Calculated properties

reduced-density amorphous InGaZnO4 (ρ = 4.75 g cm⁻³), Ga atom (bonded to 4 O; 3.81 Å from the defect) at interstitial H (charge -1; as a hydroxyl; nearest metals Ga at 2.3 Å, In at 2.6 Å, Zn at 3.0 Å, Ga at 3.1 Å and In at 3.1 Å) / LAK on r2SCAN geometries (remark: such values missed their lab check; a learned potential made the glass; metals trap two of the electrons, and in HSE06 such forms are almost never as stable as charge +1) / quadrupole coupling C_Q of ⁷¹Ga: 15.0 MHz
stack of pseudomorphic GaP on Si(001), interface ID: 2 / TASK (remark: not checked against measurements) / conduction band offset (CBM of GaP less that of Si): 0.48 eV
an adlayer of CH on Si/Ti-terminated C54-TiSi2(131) (axes a < b < c), 1.11 nm² cell / rev-vdW-DF2 (remark: the surface itself rearranges) / work function (10.9 per nm²): 3.83 eV / mean Bader charge per adsorbate (10.9 per nm²): -1.77 e
amorphous Si44O66 cell representing SiOₓ at x = 1.5, reaction Si-O + HF → Si-F + H-O of one molecule with one Si-O bond, for one representative 1.64 Å Si–O bond, attacked Si coordinated by 4 O, leaving O by 2 Si, Si–O–Si angle 124° / r2SCAN on r2SCAN+rVV10 geometries (remark: not checked against measurements; the glass is a bond-switching model) / energy of the molecule beside the bond before it reacts (relative to the free gas and the empty glass): -0.39 eV